Calculated properties

With r2SCAN, we obtain for an In vacancy defect in bixbyite indium oxide in Ia-3 (charge -3, on the In site with 6 O at 2.18 Å, atom: In with 6 O at 2.08 to 2.31 Å, 3.3 Å from the defect) a ground-state partial charge on indium from Bader analysis of 1.93 e and a Δq<sub>Bader</sub>(In) relative to the pristine bulk of 0.00 e.

With r2SCAN, we obtain for the complex formed by an In vacancy defect and a W-for-In substitution in IGZO in P2/m (Ga and Zn ordered in rows, charge 0, on the In site with 6 O at 2.15 to 2.21 Å and the In site with 6 O at 2.17 to 2.23 Å, atom: In with 6 O at 2.06 to 2.43 Å, 3.3 Å from the defect) a ground-state partial charge on indium from Bader analysis of 1.94 e and a Δq<sub>Bader</sub>(In) relative to the pristine bulk of 0.00 e.

With r2SCAN+rVV10, we obtain for an In adatom on suspended graphene with a V<sub>4</sub> vacancy (a C atom plus its three nearest neighbours) (relaxed adsorption geometry) a Bader charge of In of 0.66 e, an atomic moment of indium by Hirshfeld analysis of 0.00 Bohr magnetons, a total magnetization of 0 Bohr magnetons and a d<sub>min</sub>(In–C) of 2.61 Å.

Calculations on P on In's site in zinc-blende InP in F-43m (charge 0, atom: In with 4 P at 2.52 to 2.58 Å, 4.1 Å from the defect) with r2SCAN yield a ground-state partial charge on indium from Bader analysis of 0.80 e and a Δq<sub>Bader</sub>(In) relative to the pristine bulk of -0.02 e.

With r2SCAN+rVV10, we obtain for one In atom on free-standing monolayer h-BN with a 21.8° tilt boundary of pentagons and heptagons, with B-B bonds (where it lands from above) a Bader charge of In of 0.41 e, an atomic moment of indium by Hirshfeld analysis of 0.39 Bohr magnetons, a total magnetization of 1 Bohr magnetons and a d<sub>min</sub>(In–B) of 2.64 Å.